compound, space group, functional, E_form [eV per atom], experiment
NbNiSi2, "Pnma, #62", r²SCAN, -0.32, -
beta-K2SO4-type barium orthosilicate, -, r2SCAN0, -3.31, formation enthalpy -2284.9 kJ/mol (298 K)
FeRh5Ga4, "R-3m, #166", r²SCAN, -0.66, -
barium zinc tungstate (Ba2ZnWO6), "Fm-3m, #225", r2SCANh, -2.70, -
Nb2Mn3Al, "P63/mmc, #194", r²SCAN, -0.19, -
Gd2Co7-type Th2Fe7, -, r²SCAN, 0.04, -
LaPoF, "P63/mmc, #194", r²SCAN, -2.88, -
MnRhBe2, "Fm-3m, #225", r²SCAN, -0.49, -
Mg2PdAg, "P4/mmm, #123", r²SCAN, -0.47, -
NbV3O8, "Pmma, #51", r2SCAN+U, -2.64, -
β-bismuth oxide, -, r2SCAN+rVV10, -1.33, Bi2O3 (P21/c): formation enthalpy -577 kJ/mol (298 K)
Zr3W3N, "Fd-3m, #227", r²SCAN, -0.59, -
KTlCl4, "I41/a, #88", r2SCAN+rVV10, -1.42, -
BiIrO4, "P21/c, #14", r²SCAN, -1.01, -
PbFCl-type NdSeF, -, r²SCAN, -3.24, -
Ti2NbAl5, I4/mmm, r²SCAN, -0.43, -